compound & space group & system & method & remark & result \\
\hline
monoclinic HfO2 & P21/c & Ca on Hf's site next to W on Hf's site, in its lowest form at each charge & r2SCAN & not checked against measurements & ΔV$_{rel}$ (q = -2, E$_F$ = E$_V$) 7.5 Å³; relaxation volume in charge state -2 with the Fermi level at the conduction band minimum 5.8 Å³ \\
4H-SiC & P63mc & Be on Si's site next to Mg on Si's site, in its lowest form at each charge & DD-r2SCAN & not checked against measurements & defect relaxation volume for q = 0 6.4 Å³; rate of change of formation energy with (001) in-plane biaxial tensile strain at charge 0 -141 meV/%; strain derivative of the defect formation energy for uniaxial stress along [100] (tensile strain positive), charge state 0, minimum over defect orientations -98 meV/%; highest slope of formation energy vs. tensile strain among defect orientations, uniaxial stress along [100], charge 0 -6 meV/% \\
low quartz (silicon(IV) oxide) & - & Ge-Cu pair (Ge$_\text{Si}$–Cu$_\text{i}$), most stable geometry for each charge state & r2SCAN & not checked against measurements & ΔV$_{rel}$ (q = +2, E$_F$ = E$_V$) 3.7 Å³; relaxation volume in charge state +2 with the Fermi level at the conduction band minimum 33.5 Å³ \\